Computed values

With transition-state theory on rev-vdW-DF2//r2SCAN+rVV10, we obtain for the etch step (*O)2SiF2 + H2(g) → (*O)SiHF2 + *OH (H2 breaking the Si-O back bond; once the site has reacted with 1 HF) on amorphous SiO2 surface bearing 4.1 OH per square nanometer (Si site, starting coordination 2 F (1.57, 1.58 Å) + 2 O (1.60, 1.61 Å), rupture of the 1.61 Å bond, lateral cell area 1.45 nm²) (remark: r2SCAN+rVV10 missed its lab check on barriers; one patch of a glass that a learned potential made; one site of one small amorphous model; the surface is metastable, as it has a lower form) a log10 of the reaction rate per free site in s⁻¹ from the gas phase at 1 Torr and 25 °C of -34.6, a log10 of the reaction rate per free site in s⁻¹ from the gas phase at 1 Torr and 250 °C of -18.0 and a log10 of the reaction rate per free site in s⁻¹ from the gas phase at 1 Torr and 600 °C of -9.2.
With transition-state theory on HSE06-D3(BJ)//r2SCAN+rVV10 with a CCSD(T) cluster correction, we obtain for the reaction BH3(g) + Cl* → BH2* + HCl(g) (exchange with a surface group; the two bonds swap partners) at a surface Si atom on Cl-terminated Si(001)-(2×1) (cell area 2.36 nm²) (remark: not checked against measurements) a log10 of the reaction rate per free site (s⁻¹) from the gas phase at 1 Torr and 400 °C of -12.1, a log10 of the reaction rate per free site (s⁻¹) from the gas phase at 1 Torr and 600 °C of -8.6, a log10 of the reaction rate per free site (s⁻¹) from the gas phase at 1 Torr and 800 °C of -6.4 and a log10 of the reaction rate per free site (s⁻¹) from the gas phase at 1 Torr and 1000 °C of -4.8.